Calculated properties

Calculations on zinc blende Al0.83Sc0.17N doped with 16.7% Y on the cation sites (stress-free, Al32Sc8Y8N48 SQS supercell, one configuration) with DFT (PBEsol) (remark: not checked against measurements) yield an a lattice parameter of 4.594 angstrom.
Calculations on a surface Al atom (bonded to 5 O, and to F of the adsorbate; 3.5 Å below the adsorbate-free surface's top heavy atom) beside intact adsorbed ClF3 on a-Al2O3 (7.2 OH/nm²) (at a coverage of 0.90/nm²) with r²SCAN ΔSCF on r²SCAN+rVV10 geometries (remark: its lab check passed, but had no case like this; one small patch, and a learned potential made the glass; the surface is metastable, as it has a lower form; at best metastable, as a reacted form is lower) yield a ΔE_B(Al 2p3/2) relative to the substrate line of 0.10 eV, an initial-state contribution to the Al 2p3/2 core-level shift relative to the substrate peak of 0.03 eV and a relaxation contribution to the Al 2p3/2 chemical shift with respect to the substrate peak of 0.07 eV.
Calculations on a free-standing Hf0.5Zr0.5O2 slab (parent phase: polar orthorhombic Pca21, orientation: (011), cation layers: 8) ([001] polar axis, alternating Hf/Zr cation planes, F⁻ adsorption on the positive face and F-for-O substitution on the negative face, 1 of each per 75 Å² (1×2) cell) with r²SCAN+rVV10 (remark: not checked against measurements; includes the effect of the field from its faces' net charge) yield an excess stress per surface in the direction of the 5.25 Å cell edge (positive values tensile) of -0.62 N/m, an excess in-plane normal force per unit width per face perpendicular to the 5.25 Å cell edge (positive in tension) of 2.99 N/m and an excess shear stress abs(σ_12) per slab surface (axis 1 along the 5.25 Å lattice vector) of 1.27 N/m.
With r²SCAN ΔSCF on r²SCAN+rVV10 geometries, we obtain for a C atom (in C6H16HfN2; bonded to 3 H and N; one of 2 alike) of the adsorbed product of the step O-Hf(NEtMe)3* + H → O-Hf(NEtMe)2* + HNEtMe (earlier: Hf(NEtMe)4 binds at O-H and loses NEtMe as HNEtMe) on hydroxylated α-cristobalite SiO2(101) (single silanols, 4.9 OH/nm²) (at a coverage of 0.61/nm²) (remark: not checked against measurements; the product may have lower forms) an E_B(C 1s) − E_B(C 1s of C bonded to 3 H and one N in gaseous TEMAH) of 0.15 eV, an initial-state component of the C 1s XPS chemical shift relative to carbon bonded to 3 H and N in gaseous tetrakis(ethylmethylamido)hafnium of 0.51 eV and a screening part of the C 1s CLS (ref. C bonded to 3 H and N in TEMAH gas) of -0.36 eV.
With ωB97X-D3(BJ), we obtain for gaseous MoO2(OMe)⁺ (singlet, cation of: methoxodioxomolybdenum) a Hirshfeld partial charge on molybdenum of 1.35 e, a Hirshfeld atomic charge of each terminal O bound to the Mo centre of -0.22 e and a net Hirshfeld charge on the methoxide ligand of 0.09 e.
With DFT (PBEsol), we obtain for vacancy-compensated Yb-doped Pca2₁ ZrO2, Yb on 6.25% of cation sites and vacancies on 1.56% of O sites (unstressed, one Zr30Yb2O63 special quasi-random structure, single-domain, long axis labelled 1, positive 3 along the polarization relative to the fluorite parent phase) (remark: not checked against measurements) a piezoelectric coefficient d33 of -2.2 pm/V, a piezoelectric coefficient d31 of -1.2 pm/V, a piezoelectric coefficient d32 of -3.2 pm/V, a piezoelectric coefficient d15 of -2.4 pm/V, a piezoelectric coefficient d24 of 9.9 pm/V and an effective d33,f of a film clamped by its substrate, along c of -3.74 pm/V.
Calculations on an O atom (bonded to 2 Si at 1.60 to 1.61 Å with an angle of 150°; 2.4 Å from the defect's centre; 6.4 Å into the amorphous SiO2 from the interface) at an O vacancy (charge 0; 5.9 Å into the amorphous SiO2 from the interface) in a stack of a-Al2O3-coated a-SiO2 with r²SCAN ΔSCF on HSE06 geometries (remark: atoms' shifts narrowly missed their lab check; one small model of the interface; includes this model's interface dipole) yield an O 1s CLS vs. mean BE inside defect-free a-Al2O3 of 0.41 eV.
Calculations on W on Ti's site in amorphous TiN (mean over sites) with RPBE on r²SCAN geometries (remark: not checked against measurements; a learned potential made the glass; the electronic state varies in some hops; sites were chosen for an easy hop of the host's atom) yield a migration energy for exchange with a neighbouring Ti vacancy of 1.87 eV and an excess activation energy of vacancy-mediated hopping over Ti's own (hop barrier difference less vacancy binding) of 0.55 eV.
Calculations on a C atom (bonded to O and Ru, and to 3 Mo of the surface) of intact adsorbed tricarbonyl(2,3-dimethylbutadiene)ruthenium on Mo(110), with half a layer of O in threefold hollows (2×1) (coverage 0.89 per nm²) with r²SCAN+rVV10 (remark: at best metastable, as a reacted form is lower) yield a C–O bond length of 1.33 angstrom, a C–Ru bond length of 2.00 angstrom, a closest C–Mo contact distance to the surface of 2.17 angstrom, a largest C(adsorbate)–Mo(surface) bond distance of 2.31 angstrom and a height above the topmost non-hydrogen atom of the adsorbate-free surface of 0.4 angstrom.
With HSE06-D3(BJ)//r²SCAN+rVV10, we obtain for the reaction GeH3* → GeH2* + H* (decomposition of an adsorbed fragment; the group's H moves to a surface Ge atom that is three or more bonds from its site, and its Ge atom bonds to a surface Ge atom that is two bonds from its site) at the two atoms of one dimer (Ge-GeH3 and Sn-H) on otherwise clean Ge(001)-2×1 (2.56 nm² cell) (remark: not checked against measurements) a ΔE to the best-site product found of -0.31 eV.
Calculations on the band of the Zr-F stretch of F bonded to two Zr (mixed with the antisymmetric Zr-F stretch of F bonded to three Zr; skeletal bend at Zr bonded to five F and three O; 6 modes per cell) on fluorinated monoclinic ZrO2(-111), with 18.0 F per nm² (lateral cell size 1.3 nm²) with DFT (PBEsol) yield a bond length averaged over the stretching bonds of 2.014 angstrom.
Calculations on gaseous WHF (name: fluorohydridotungsten) with CCSD(T)//ωB97X-D3(BJ) (remark: not checked against measurements) yield a vertical ionization energy of 8.47 eV, an adiabatic ionisation energy of 8.30 eV and a vertical first electron affinity of 1.15 eV.
With r2SCAN meta-GGA, we obtain for antipolar Pbca-Hf0.5Zr0.5O2 with 6.25% of the host cations replaced by gadolinium and 1.56% of the oxygen sites left vacant to compensate (in-plane cell vectors of the polar phase's (111) plane scaled by -3% biaxial strain, own orientation of lowest energy, one special quasi-random Hf15Zr15Gd2O63 cell) (remark: not checked against measurements) a total energy difference with respect to the Pca2_1 ferroelectric film of -7.0 meV per formula unit.
With r2SCAN meta-GGA, we obtain for a V_O defect in the vicinity of the polar-face 4H-SiC/nitrided SiO2 interface (5.5 Å into the amorphous SiO2 from interface 1, the Si face, (0001), of 4H-SiC against nitrided SiO2, at a site bonded to 2 Si, Fermi level at the VBM of 4H-SiC, against O2 molecules) (remark: one site in one model; not checked against measurements) a formation energy for a defect charge of 0 of 5.94 eV.
With ωB97M-V//ωB97X-D3(BJ), we obtain for gaseous Hf(OEt)2 (name: diethoxohafnium) (remark: not checked against measurements) a vertical ionization energy of 6.55 eV, an adiabatic ionisation energy of 6.21 eV, an adiabatic electron affinity (EA_a) of 0.10 eV and an anion vertical electron detachment energy (VEDE) of 0.31 eV.
With RPBE on rescaled PBEsol geometries, we obtain for the step along [010] on the Al-ended (100) surface of NiAl (Pm-3m) (unreconstructed, one layer high, from the vicinal (201) surface with terraces 5.7 Å wide, second lowest-energy edge termination in PBEsol at midway chemical potentials, whose least coordinated atom is Al with 6 neighbours, with 0.5 more Al atoms per period than the crystal and its terraces would have) (remark: such dipoles came out smaller than the few measured ones) a dipole moment per step-edge period μ_step (positive for a work function decrease) of -0.213 D.